Crystal, Space group, Method, Volume [Å³/atom]
tetragonal Fe4Ni5, "I4/mmm, #139", EAM (force field), 10
HfZrSe2Te2, C2/m, r²SCAN+D3(BJ), 28
monoclinic Sn4Hg2SeS2Te3, "Pm, #6", r²SCAN, 30
monoclinic La8Al2Sb2SeS3, "C2/m, #12", GGA-PBEsol, 29